Calculated properties

We ran RPBE//rev-vdW-DF2 on CH3CHCHCCH adsorbed on Mo(321) (remark: the same calculation in rev-vdW-DF2 missed its lab check) and found that its adsorption energy (negative values indicate binding) is -3.04 eV and its E_form using CH4 gas and H2 gas as references is 4.68 eV. We ran RPBE//rev-vdW-DF2 on CH3CH2CH3 on (010)-oriented NiSi with a mixed Ni/Si terminating layer (crystal axes chosen so that b < a < c) (remark: the same calculation in rev-vdW-DF2 missed its lab check) and found that its adsorption energy (negative values indicate binding) is 0.20 eV and its E_form using CH4 gas and H2 gas as references is 1.80 eV. When Al(NMe2)3 adsorbed on Ir(111), with a quarter layer of O in fcc hollows (2×2) (coverage 0.98 per nm², intact) is calculated with vdW-DF2 (remark: not checked against measurements; counts from the monomer, though the vapour can be largely dimers), the E_ads (negative for stable adsorption) is -2.21 eV. We ran ωB97M-V//r²SCAN+rVV10 on PH3* on diamond(100)-2×1 with singly H-terminated dimer atoms (coverage 0.99 per nm², intact) (remark: not checked against measurements) and found that its E_ads (negative for stable adsorption) is -0.19 eV. We ran r²SCAN+rVV10 on WCl6 on an a-Al2O3 surface with an OH density of 7.2 nm⁻² (coverage 0.90 per nm², intact) (remark: not checked against measurements; one small patch, and a learned potential made the glass; the surface is metastable, as it has a lower form; a bond of the surface opens) and found that its E_ads (negative for stable adsorption) is -0.85 eV. We ran RPBE-D3//r²SCAN+rVV10 on RuO4/a-SiO2 (2.1 OSiMe3 nm⁻², 2.1 OH nm⁻²) (coverage 0.69 per nm², intact) (remark: not checked against measurements; distant slab atoms move, so it may depend on the cell's size; one small patch, and a learned potential made the glass; the surface is metastable, as it has a lower form; at best metastable, as a reacted form is lower in r2SCAN+rVV10) and found that its E_ads (negative for stable adsorption) is -0.52 eV. We ran rev-vdW-DF2//r²SCAN+rVV10 on CO2 on hydroxylated monoclinic HfO2(-111) with 2.3 terminal and 2.3 bridging OH per nm² (coverage 0.76 per nm², intact) (remark: not checked against measurements; at best metastable, as a reacted form is lower in r2SCAN+rVV10) and found that its E_ads (negative for stable adsorption) is -0.70 eV. We ran vdW-DF2 on CH4 adsorbate on the clean (111) surface of platinum (coverage 0.94 per nm², intact) (remark: the same calculation in r2SCAN+rVV10 missed its lab check) and found that its E_ads (negative for stable adsorption) is -0.15 eV. We ran rev-vdW-DF2 on SiCl2F2 adsorbed on Si-terminated IrSi(011) (axes b < a < c) (remark: this method missed its lab check) and found that its adsorption energy (negative values indicate binding) is -0.37 eV and its energy of formation from HF(g), SiH4(g), HCl(g) and H2(g) is -4.51 eV. When BuOH adsorbed on Ru(0001), with a full layer of H in fcc hollows (coverage 0.99 per nm², intact) is calculated with rev-vdW-DF2 (remark: not checked against measurements), the E_ads (negative for stable adsorption) is -0.47 eV. When SiH2(NHtBu)2 adsorbed on bare monoclinic ZrO2(-111) (coverage 0.75 per nm², intact) is calculated with rev-vdW-DF2//r²SCAN+rVV10 (remark: not checked against measurements), the E_ads (negative for stable adsorption) is -1.94 eV. We ran RPBE-D3//r²SCAN+rVV10 on pyridine adsorbed on a free monolayer of MoS2 (coverage 0.72 per nm², intact) (remark: not checked against measurements) and found that its E_ads (negative for stable adsorption) is -0.50 eV.